Compound; Space group; System; Functional; Remark; Result
ScIn2Al2N5; Imm2; Pb substituting for Al, 1 in 10; LDA; -; "calculated widest gap near the Fermi level 1.224 eV; calculated gap between filled and empty levels 0.000 eV"
La13Zn2; P-1; Cd substituting for Zn, 1 in 4; HSE06; -; density of states within about 0.4 eV of the Fermi level 1.067 states/eV per atom
tetragonal Ir2ZnTe4; I41/amd, no. 141; Ga substitutional on Zn, 1/4 substitution; r²SCAN+SOC; doubtful: it includes the strain energy of another functional's geometry; substitution energy 0.71 eV
CdZnS2; Cm; (010) surface, 9.8 Å film; HISS; -; calculated smallest direct gap 3.394 eV
trigonal HgCdTe2; P3121, no. 152; neutral Cu interstitial, 36-atom cell, chemical potentials of the pure elements; mBEEF; doubtful: it includes the strain energy of another functional's geometry; formation energy 1.38 eV
tetragonal Nb3Ti4 (1 0 1) surface; I4/mmm, no. 139; 9.7 Å thick film; r²SCAN+D3(BJ); -; surface energy 2.50 J/m²
elpasolite NiKRb2F6; -; neutral Rb antisite on the K site, 40 atoms/cell; PBEsol; -; "density of states within about 0.4 eV of the Fermi level 0.268 states/eV per atom; spin polarisation near the Fermi level 91.67 %; net spin moment of the cell 4 μB; largest spin moment on one atom 0.901 μB"
tetragonal Al2AsBi (1 1 0) surface; I-42d, no. 122; 10.6 Å thick film; PBEsol; -; ionization energy 4.81 eV
rocksaline MoMgN2; -; Zr substitutional on Mo, 1/8 substitution; r2SCAN; -; substitution energy -0.14 eV
BaCaNi; P21/m; (010) surface, 6.2 Å film; r2SCAN; -; calculated band gap 0.00 eV
tetragonal AuRu2Ti3; P4/mmm, no. 123; -; r2SCAN; -; density of states within about 0.2 eV of the Fermi level 0.706 states/eV per atom
tetragonal NiPtSi; P4/nmm, no. 129; Ge substitutional on Si, 1/8 substitution; PBEsol+DMFT; -; "largest lasting moment of a d shell in the paramagnet 0.023 μB; largest instantaneous moment of a d shell 0.949 μB"
Mn2Pd3Ag4Au2; C2/m; -; r2SCAN; -; "density of states within about 0.4 eV of the Fermi level 0.334 states/eV per atom; spin polarisation near the Fermi level -17.73 %; largest spin moment on one atom 4.379 μB; energy of mixing from Mn2Pd3Au6 and Mn2Pd3Ag6 in the C2/m structure -25.25 meV/atom"
orthorhombic AlZnNO (1 0 0) surface; Pca21, no. 29; 13.7 Å thick film; MACE-MPA-0 (machine-learned potential); -; surface energy 1.49 J/m²
Ge9C; -; thin film exposing the (010) face, approx. thickness 8 Å, Sn instead of the outermost Ge; r2SCAN; doubtful: this method may have relaxed the cell to another structure than the given one; electron affinity 4.42 eV
orthorhombic AlLuO3; Imma, no. 74; Cd substitutional on Al, 1/8 substitution; LDA; doubtful: the moment doesn't fit the electron count, so bands are partly filled on this k-mesh; "net spin moment of the cell 0.898 μB; largest spin moment on one atom 0.113 μB"